Si(100)-(2×1):H with one H per dimer atom versus amorphous SiO2 with 4.1 OH nm⁻², initial uptake of SiH2I2 with no inhibitor, precursor pressure of 10 Pa by transition-state theory on rev-vdW-DF2//r2SCAN+rVV10 (no better than guessing on published processes) (remark: this method missed its lab check on sticking probabilities; first steps on ideal surfaces, not a film's selectivity; one patch of a glass that a learned potential made; the limits are for a further step that takes 1 s or no time; the slab has a lower form; this approach missed its lab check on selectivity; uptake on H-terminated Si is rough) -> log10(uptake rate on H-terminated Si / uptake rate on SiO2) at 250 °C (lower bound) -7.2, log10(uptake rate on H-terminated Si / uptake rate on SiO2) at 400 °C (lower bound) -5.3, log10(uptake rate on H-terminated Si / uptake rate on SiO2) at 550 °C (lower bound) -4.2, upper bound of log₁₀ of the uptake rate on hydrogen-terminated silicon relative to SiO2 at 250 °C -5.4, upper bound of log₁₀ of the uptake rate on hydrogen-terminated silicon relative to SiO2 at 400 °C -3.9, upper bound of log₁₀ of the uptake rate on hydrogen-terminated silicon relative to SiO2 at 550 °C -3.0